BLYP gives a neutral fluorine interstitial (F_i) in AlAs3Ga5P3 in Pm (simulation box of 24 atoms) a calculated largest energy gap near the Fermi level of 1.052 eV and a calculated gap between the highest occupied and lowest unoccupied levels of 0.000 eV.
PET-OMat-S+D3(BJ) (machine-learned potential) gives BiSbTe3 in P2/m an incompressibility of 36 GPa.
HSE06 gives a (110)-oriented surface of germanium diselenide in I-42d (12.8 Å thick film) an ionisation energy of 6.81 eV.
PBEsol predicts that a titanium dopant on an antimony site (TiSb) in AlSbSe3 in P3m1 (25% Ti substitution) (remark: doubtful: the moment doesn't fit the electron count, so bands are partly filled on this k-mesh) has a calculated largest energy gap near the Fermi level of 0.494 eV and a calculated gap between the highest occupied and lowest unoccupied levels of 0.000 eV.
LDA predicts that the (100) surface of In2AlN3 in Cmc21 (5.1 Å film) (remark: doubtful: it includes the strain energy of another functional's geometry) has a specific surface energy of 1.88 J/m^2.
PBE+D3(BJ) gives a neutral selenium-site vacancy (VSe) (site 1 of 4) in Mo3S4Se4W in P3m1 (simulation box of 36 atoms) an average outward displacement of the defect's nearest neighbors of -0.032 Å and a maximum host-atom displacement Δr_max of 0.033 Å.
r2SCAN gives AlGaSe8V2 in C2 (remark: doubtful: it includes the strain energy of another functional's geometry) an enthalpy of mixing ΔH_mix from the I-4 end members GaVSe4 and AlVSe4 of -0.300 meV atom⁻¹.
PBEsol gives the (110) surface of BN in F-43m (10.2 Å film) an electron affinity of 4.28 eV. When BN (cubic, F-43m) is measured, the electron affinity is -0.3 eV.